{"compound": "P42/nmc tetragonal ZrO2, Y on 6.25% of cation sites, compensating O vacancies on 1.56% of O sites", "system": "in-plane lattice fixed to the polar phase's (001) plane at 0% biaxial strain, most stable orientation of this phase, one Zr30Y2O63 special quasirandom structure", "method": "r²SCAN+rVV10", "density ρ [g cm⁻³]": 5.964, "effective polar phonon frequency [cm^-1]": 211}